DFT results

DFT (LDA) gives ordered AlAs0.75Sb0.25 in P-4m2, no. 115 a mean electron mass of 0.17 m_e.

DFT-r2SCAN gives La2Y3ScO9 in P3m1 an energy of formation of -3.76 eV/atom.

DFT-r2SCAN predicts that Pb2Ga2O5 in Immm, no. 71 (fixed Pb2Al2O5 cell) has a calculated smallest direct gap of 2.385 eV.

PBEsol+DMFT predicts that Fe2Pd4SeS3 in Cm has a largest lasting moment of a d shell in the paramagnet of 0.484 μB, a largest instantaneous moment of a d shell of 1.854 μB and a mass enhancement of the quasiparticles of 1.450.